First-principles data

Q: What does r²SCAN on HSE06 geometries give for B on Ga's site next to Ga on As's site in zinc-blende GaAs (F-43m) (charge +1, spin 1/2, about Cs symmetry) (remark: probably depends on the cell's size)?
A: The N↑ − N↓ summed over all As atoms is 0.43 electrons, the N↑ − N↓ summed over all B atoms is -0.01 electrons and the N↑ − N↓ summed over all Ga atoms is 0.57 electrons.